Simulation summary

Compound  Symmetry  Functional  Remark  Largest atomic magnetic moment [μ_B]  net magnetization [T]  Absolute spin polarisation at the Fermi level [%]  Energy gain of the FM state over the most stable alternative spin configuration [meV per magnetic atom]
Mn2Fe5OF2  P2/m  DFT-r2SCAN  the magnetic order is undecided  4.15  1.26  45  -8